Computed values

[r²SCAN+rVV10] Bi4In2S9 (P-3c1): net magnetization = 0.00 μB per atom
[HSE] La3FeO6 (Cmc21): computed band gap = 4.32 eV
[r²SCAN] Hf3H2S2 (I41/acd): average volume per atom = 13.5 Å³ per atom
[r²SCAN] Zr3Ge2O10 (I41/a): bulk modulus K = 216 GPa
[r²SCAN] V3Gd4O4Se5 (R-3m): crystal density = 7.00 g/cm³, energy above the convex hull of competing phases = 27 meV atom⁻¹, cohesive energy of the solid = 5.83 eV/atom
[derived from HSE06, and from the study of self-trapping (r²SCAN+rVV10, with the carrier's self-interaction removed), with any spin-orbit correction] thallium hexafluoroantimonate (R-3): computed bandgap with any SOC correction, minus the depth of the hole polaron level = 2.84 eV
[r²SCAN] scandium zirconium molybdenum nitride Sc2ZrMoN4 (P2/c): E_f = -1.71 eV/atom
[r²SCAN+rVV10] aluminum bismuth antimonide Al4BiSb3 (Pmn21), (230) face: surface formation energy = 0.65 J m-2
[HSE] magnesium tantalum nitride Mg2TaN3 (C2/m): computed minimum vertical gap between the valence and conduction bands = 2.57 eV, crystal density = 7.26 g/cm³, energy above the convex hull of competing phases = -193 meV atom⁻¹
[r²SCAN] Mg2Ni9O13 (Cm) (remark: the magnetic order is undecided): net magnetization = 0.00 μB per atom
[r²SCAN] Al12Hf35N25 (Amm2): E_f = -1.39 eV/atom
[r²SCAN] Th5AgIn2 intermetallic (I4/mcm), (411) face: surface formation energy = 1.04 J m-2